r2SCAN+rVV10 run on In2O3 (space group P3121), +1% biaxial strain in the (11-20) plane, other dimensions held finished: theoretical VBM–CBM gap = 0.7 eV; vs experiment: unstrained In2O3 (cubic, Ia-3): band gap = 2.8 eV
HSE06@PBE run on orthorhombic ordered In0.5Al0.5P0.5Sb0.5 (space group Pmm2), uniaxial strain ε = +1.5% along [100] finished: theoretical VBM–CBM gap = 1.0 eV
PBE run on V2MnCoAs2 (space group R3m), -4.5% biaxial strain in the (11-20) plane, other dimensions held (remark: doubtful: the gap is so narrow that the bands may be crossed or inverted) finished: theoretical VBM–CBM gap = 0.1 eV
HSE06 run on FeI2 (iron(II) iodide), two-dimensional crystal, ε_biax = +1% in plane (remark: not the ground state; doubtful: the run may have ended in a false, metastable or unconverged electronic or spin state) finished: theoretical VBM–CBM gap = 0.0 eV
B3PW91 run on rock-salt barium telluride (space group Fm-3m), -4.5% strain along [111], no Poisson relaxation finished: theoretical VBM–CBM gap = 2.2 eV
PBE run on rock-salt lead selenide (space group Fm-3m), uniaxial strain ε = -1% along [111] finished: theoretical VBM–CBM gap = 0.4 eV; vs experiment: unstrained PbSe (rocksalt, Fm-3m): band gap = 0.26 eV (direct)
GW (G0W0 from PBE) run on cubic HfSiO4 (hafnium silicate) (space group F-43m), at 1.5 GPa finished: theoretical VBM–CBM gap = 7.1 eV; vs experiment: HfSiO4 (amorphous) at ambient pressure: band gap = 6.0 eV
HSE06 run on tetragonal MgFe2O4 (magnesium ferrite) (space group I41/amd), uniaxial strain ε = -2.4% along [100] finished: theoretical VBM–CBM gap = 2.7 eV